{"compound": "hexagonal dimanganese phosphide", "space_group": "P-62m", "system": "S on the P site (S_P) (site 1 of 2), site fraction 1/9", "method": "DFT-PBE", "cell length a [Å]": 6.075, "cell length c [Å]": 3.267, "mean distance between the dopant and its 9 nearest neighbours [Å]": 2.435, "volumetric strain based on volume per atom [%]": 0.374}
{"compound": "tetragonal barium tetrafluorostannate", "system": "Ga on the Sn site (Ga_Sn), site fraction 1/4", "method": "PBE+D3(BJ)", "cell length a [Å]": 4.343, "cell length c [Å]": 10.95, "mean distance between the dopant and its 5 nearest neighbours [Å]": 2.057, "volumetric strain based on volume per atom [%]": -2.280}
{"compound": "chalcopyrite silver aluminum disulfide", "method": "DFT-PBEsol", "cell length a [Å]": 5.627, "cell length c [Å]": 10.45, "calculated density [g/cc]": 3.995, "mean distance to the closest neighbouring atom [Å]": 2.324, "separation of the closest pair of atoms [Å]": 2.262, "measured": "a = 5.707, c = 10.28 Å (chalcopyrite, 298 K), density 3.94 g/cm³ (chalcopyrite)"}
{"compound": "ScAlN2", "space_group": "Cm", "system": "Si substituting for Al (site 3 of 3), 1 in 9", "method": "DFT-r2SCAN", "cell length a [Å]": 10.03, "lattice parameter b [Å]": 3.004, "cell length c [Å]": 8.691, "mean distance between the dopant and its 6 nearest neighbours [Å]": 2.007, "volumetric strain based on volume per atom [%]": -0.526}